formula  space group  case  functional  remark  result
HfTi2Bi  P21/m  -  r2SCAN  -  average volume per atom 20.4 A^3/atom
Cd2Mn3O8  C2/m  (110) surface, 15.1 Å film  HISS  not the ground state  computed energy band gap 3.42 eV
LiNbO3-type LiReO3(11-20) surface  -  10.1 Å film  r2SCAN  -  avg. NN distance r_NN 1.880 Å; slab thickness d between the centres of the outermost atoms 9.890 Å; closest atom–atom distance 1.728 Å
Co3PdNi2(101) surface  P4/mmm  7.3 Å film  r2SCAN  -  magnetization M 1.26 μ_B/atom
Zn2ZrF8  C2/m  (001) surface, 8.5 Å film  r2SCAN  -  computed energy band gap 5.49 eV
Zr2Nb3TaGe4  Pm  -  r2SCAN  -  average bond length from Zr to its 4 closest atoms 2.737 Å; average bond length from Nb to its 4 closest atoms 2.696 Å
Ti3ZnAl(010) surface  Cmcm  10.3 Å film  HSE12  doubtful: it includes the strain energy of another functional's geometry  surface energy σ 2.72 J m⁻²
Pt2Al3  P-3m1  Li substituting for Pt, 1 in 12  PBEsol  -  N(E) within ~0.4 eV of E_F 0.206 states/eV per atom